Calculated properties

According to DD-PBE0 on HSE06 geometries, Ge on Ga's site next to interstitial N in wurtzite GaN [P63mc] (charge +1, spin 1/2, about C1 symmetry, nucleus: Ga with 4 N at 1.93 to 1.95 Å, 4.54 Å from the atom with the most spin) has a quadrupole coupling eQVzz/h of ⁶⁹Ga of -5.05 MHz and a net spin on the atom (in its Voronoi cell) of 0.004 electrons.